Computed values

Task: estimate the PBE0 result for ordered Sr0.5Ca0.5O2 in C2 (under biaxial strain of +1.5% in the (001) plane).
Answer: computed bandgap energy 5.83 eV

Q: What does DD-PBE0 give for ordered Ge0.5Si0.5O2 in P2221 (lattice parameters set to SnSiO4 values)?
A: The computed bandgap energy is 8.62 eV.

Task: estimate the hybrid DFT (HSE06) result for Sn2GeSi2C in Cm.
Answer: computed bandgap energy 0.00 eV

Task: estimate the hybrid DFT (HSE06) result for Ra2MgSeO6 in Fm-3m.
Answer: computed bandgap energy 2.52 eV